Compound	Symmetry	Case	Method	Remark	Result	observed
ZrCuPb2	P4/nmm	+2.4% biaxial strain in the (001) plane	LDA	-	mean density of states in a window of roughly ±0.2 eV centred on EF 0.516 states/eV per atom	-
HfNbO₄	I4̄m2, no. 119	-	r2SCAN	-	mean density of states in a window of roughly ±0.2 eV centred on EF 0.708 states/eV per atom	-
InBeP	P4/nmm, no. 129	-	PBE	-	mean density of states in a window of roughly ±0.2 eV centred on EF 0.207 states/eV per atom; C11 130.3 GPa; C12 7.31 GPa; C13 13.15 GPa; C33 72.21 GPa; C44 16.23 GPa	-
cubic Laves phase Al₂La	Fd3̄m, no. 227	-	PBEsol	-	mean density of states in a window of roughly ±0.2 eV centred on EF 0.642 states/eV per atom	-
VW₃	Cmmm, no. 65	+2.4% isotropic strain within the (010) plane	r²SCAN+SOC	-	mean density of states in a window of roughly ±0.2 eV centred on EF 0.462 states/eV per atom; average band velocity magnitude at EF 5.499 10⁵ m/s; elastic strain energy 22.50 meV per atom; mean in-plane stress (negative in compression) 9.632 GPa	-
BaHfSiCl	R3m, no. 160	-	revTPSS	-	mean density of states in a window of roughly ±0.2 eV centred on EF 0.520 states/eV per atom; average band velocity magnitude at EF 4.139 10⁵ m/s	-
L12 ScIr3	Pm-3m	-	PBE	-	mean density of states in a window of roughly ±0.2 eV centred on EF 1.060 states/eV per atom; average band velocity magnitude at EF 3.875 10⁵ m/s	-
rutile TaO₂	-	-	LDA	-	mean density of states in a window of roughly ±0.2 eV centred on EF 0.391 states/eV per atom	-
LaRu₃Si₂	P6/mmm, no. 191	-	PBE	-	mean density of states in a window of roughly ±0.2 eV centred on EF 1.007 states/eV per atom	-
cubic SrNbO₃	-	-	rSCAN	doubtful	mean density of states in a window of roughly ±0.2 eV centred on EF 0.242 states/eV per atom	-
Cu6InSn	P4/mmm	-	LDA	doubtful	mean density of states in a window of roughly ±0.2 eV centred on EF 0.327 states/eV per atom	-
AgAl3	Cmmm	-	AM05	-	mean density of states in a window of roughly ±0.2 eV centred on EF 0.355 states/eV per atom	-
ZrMoSe₃Te	P3m1, no. 156	-	r²SCAN+rVV10	-	mean density of states in a window of roughly ±0.2 eV centred on EF 0.338 states/eV per atom	-
GaAlNSb	Pmm2, no. 25	-	PBE	-	mean density of states in a window of roughly ±0.2 eV centred on EF 0.312 states/eV per atom; average band velocity magnitude at EF 7.165 10⁵ m/s; Voigt–Reuss–Hill shear modulus 26.42 GPa; polycrystalline Young's modulus (Hill) 70.73 GPa	-
MoReS₄	-	two-dimensional (2D) nanosheet	PBEsol	doubtful: the average over energy may be far from the value at the Fermi level itself, and can even change the other way	mean density of states in a window of roughly ±0.2 eV centred on EF 0.538 states/eV per atom	-
BaTiTe₃	P6₃/mmc, no. 194	biaxially strained by +2% in the (0001) plane, cell otherwise fixed	PBE	-	mean density of states in a window of roughly ±0.2 eV centred on EF 0.445 states/eV per atom; elastic strain energy 5.663 meV per atom; mean in-plane stress (negative in compression) 1.359 GPa	-
Mo₃Ru₆Co	P3m1, no. 156	-2.25% isotropic strain within the (0001) plane	PBEsol	-	mean density of states in a window of roughly ±0.2 eV centred on EF 0.988 states/eV per atom; near-EF spin polarization 1.94 %; highest spin moment of any atom 1.256 μ_B; elastic strain energy 27.69 meV per atom; mean in-plane stress (negative in compression) -15.08 GPa	-
L10 PtMn	-	-0.5% isotropic strain within the (110) plane	r2SCAN	not the ground state	mean density of states in a window of roughly ±0.2 eV centred on EF 0.252 states/eV per atom; average band velocity magnitude at EF 9.449 10⁵ m/s; near-EF spin polarization -7.36 %; highest spin moment of any atom 4.012 μ_B	unstrained PtMn (P4/mmm): ordered moment 4.3 μB (for Mn, atomically ordered)
NbPtS₂Se₂	P3m1, no. 156	-	LDA	-	mean density of states in a window of roughly ±0.2 eV centred on EF 0.463 states/eV per atom	-
Se	Pm-3m	-	PBEsol	-	mean density of states in a window of roughly ±0.2 eV centred on EF 0.496 states/eV per atom; average band velocity magnitude at EF 15.86 10⁵ m/s	-
fluorite-type LaH2	Fm-3m	-	PBE	-	mean density of states in a window of roughly ±0.2 eV centred on EF 0.326 states/eV per atom; average band velocity magnitude at EF 4.986 10⁵ m/s; Voigt–Reuss–Hill shear modulus 33.85 GPa; polycrystalline Young's modulus (Hill) 86.03 GPa; C11 89.94 GPa; C12 48.76 GPa	-
MgSnH₃	Cmcm, no. 63	at 6 GPa	PBEsol	-	mean density of states in a window of roughly ±0.2 eV centred on EF 0.166 states/eV per atom	-
TaCu₂	Fd3̄m, no. 227	-	PBEsol	-	mean density of states in a window of roughly ±0.2 eV centred on EF 1.810 states/eV per atom	-
MnIrB₂P₂	P1, no. 1	-	r2SCAN	doubtful	mean density of states in a window of roughly ±0.2 eV centred on EF 0.154 states/eV per atom	-
Ga4As	P-43m	on the lattice of Ga4P	LDA	-	mean density of states in a window of roughly ±0.2 eV centred on EF 0.340 states/eV per atom	-
L11 PdPt	R3̄m, no. 166	-	LDA	-	mean density of states in a window of roughly ±0.2 eV centred on EF 1.907 states/eV per atom; average band velocity magnitude at EF 3.385 10⁵ m/s	-
ScTaSe₂Te₂	P3m1, no. 156	+2% strain applied along the [112̄0] axis	PBE+D3(BJ)	doubtful: the k-mesh, or the interpolation on it, may be too coarse	mean density of states in a window of roughly ±0.2 eV centred on EF 0.629 states/eV per atom	-
CaZrCo4Si4	C2/m	-	PBEsol	doubtful: the average over energy may be far from the value at the Fermi level itself, and can even change the other way	mean density of states in a window of roughly ±0.2 eV centred on EF 0.548 states/eV per atom	-
Nb₂Si₃C₅	R3m, no. 160	-	PBE	-	mean density of states in a window of roughly ±0.2 eV centred on EF 0.239 states/eV per atom	-
Cd₅Sn	R32, no. 155	-1% isotropic strain within the (0001) plane	PBEsol	-	mean density of states in a window of roughly ±0.2 eV centred on EF 0.399 states/eV per atom	-
TaNi₃	Pmmn, no. 59	-	PBEsol	-	mean density of states in a window of roughly ±0.2 eV centred on EF 0.616 states/eV per atom	-
Ca₂CuO₂Cl₂	I4/mmm, no. 139	sheared by +3.6% between the [110] and [001] axes	PBEsol	-	mean density of states in a window of roughly ±0.2 eV centred on EF 0.122 states/eV per atom; elastic strain energy 1.801 meV per atom; stress in shear 1.024 GPa	-